Calculated properties

1. non-crystalline Ga-Zn oxide of metal composition Ga:Zn = 5:1, O atom (bonded to 3 Ga; 3.70 Å from the defect) at interstitial H (charge -1; as a hydroxyl; nearest metals Ga at 2.4 Å, Zn at 2.5 Å, Zn at 2.5 Å, Ga at 2.6 Å and Ga at 2.7 Å): LAK on r²SCAN geometries (remark: such values missed their lab check; a learned potential made the glass; metals trap two of the electrons; includes a lasting rearrangement of the glass) ¹⁷O quadrupolar coupling constant C_Q 4.95 MHz
2. non-crystalline In-Zn oxide of metal composition In:Zn = 5:1, O atom (bonded to 4 In; 3.49 Å from the defect) at an O vacancy with one H 2.3 Å away (charge -1; as H on metal; the missing O was bonded to 1 In and 2 Zn; the metals nearest to the vacant site are Zn at 1.5 Å, Zn at 1.6 Å, In at 1.8 Å, In at 3.0 Å and In at 3.7 Å): r2SCAN (remark: such values missed their lab check; a learned potential made the glass; it may ionize in a larger cell; metals trap two of the electrons, and in HSE06 such forms are almost never as stable as charge +1) ¹⁷O quadrupolar coupling constant C_Q 3.15 MHz, EFG tensor asymmetry 0.60
3. a-In–Ga–Zn–O with cation ratio In:Ga:Zn = 5:1:6, O atom (bonded to 3 In and 1 Zn; 3.22 Å from the defect) at an O vacancy (charge 0; the missing O was bonded to 1 In and 3 Zn; nearest metals In at 1.8 Å, Zn at 1.9 Å, Zn at 2.1 Å, Zn at 2.7 Å and Zn at 3.7 Å): r2SCAN (remark: such values missed their lab check; a learned potential made the glass) ¹⁷O quadrupolar coupling constant C_Q 1.94 MHz, EFG tensor asymmetry 0.63
4. amorphous In-Ga oxide (In:Ga = 1:2), O atom (bonded to 3 Ga at 1.84 to 1.92 Å), defect-free, quenched sample 5: HSE06 on r²SCAN geometries (remark: such values missed their lab check; a learned potential made the glass) ¹⁷O quadrupolar coupling constant C_Q -3.67 MHz
5. amorphous Ga-Zn oxide (Ga:Zn = 1:2), O atom (bonded to 1 Ga and 3 Zn; 2.68 Å from the defect) at an O vacancy (charge 0; the missing O was bonded to 1 Ga and 3 Zn; nearest metals Zn at 1.4 Å, Ga at 1.7 Å, Zn at 2.5 Å, Zn at 2.7 Å and Zn at 2.8 Å): HSE06 on r²SCAN geometries (remark: such values missed their lab check; a learned potential made the glass) ¹⁷O quadrupolar coupling constant C_Q -1.27 MHz
6. non-crystalline In-Zn oxide of metal composition In:Zn = 1:2, O atom (bonded to 1 In and 3 Zn; 3.92 Å from the defect) at interstitial H (charge -1; as a hydroxyl; nearest metals Zn at 2.3 Å, In at 2.4 Å, Zn at 2.5 Å, Zn at 2.6 Å and In at 3.1 Å): LAK on r²SCAN geometries (remark: such values missed their lab check; a learned potential made the glass; it may ionize in a larger cell; metals trap two of the electrons, and in HSE06 such forms are almost never as stable as charge +1; includes a lasting rearrangement of the glass; the sign means little, as η is near 1) ¹⁷O quadrupolar coupling constant C_Q 2.91 MHz
7. a-In–Ga–Zn–O with cation ratio In:Ga:Zn = 10:1:1, O atom (bonded to 4 In; 3.04 Å from the defect) at an O vacancy with one H 2.5 Å away (charge -1; as H on metal; the missing O was bonded to 2 In and 1 Ga; the metals nearest to the vacant site are In at 1.4 Å, Ga at 1.6 Å, In at 2.2 Å, In at 3.2 Å and In at 3.5 Å): LAK on r²SCAN geometries (remark: such values missed their lab check; a learned potential made the glass; metals trap two of the electrons, and in HSE06 such forms are almost never as stable as charge +1) ¹⁷O quadrupolar coupling constant C_Q -1.69 MHz
8. amorphous In-Ga-Zn oxide (In:Ga:Zn = 1:1:2), O atom (neighbours Zn at 1.91 Å (which has 4 O), Zn at 1.96 Å (5 O), Zn at 2.03 Å (4 O), Zn at 2.05 Å (4 O); 2.58 Å from the defect) at interstitial H (charge -1; as H on metal; nearest metals Zn at 1.8 Å, Zn at 1.8 Å, Zn at 2.5 Å, Zn at 2.7 Å and In at 3.0 Å): LAK on r²SCAN geometries (remark: such values missed their lab check; a learned potential made the glass; usually not the lowest form at this charge; the sign means little, as η is near 1) ¹⁷O quadrupolar coupling constant C_Q 1.70 MHz, EFG tensor asymmetry 1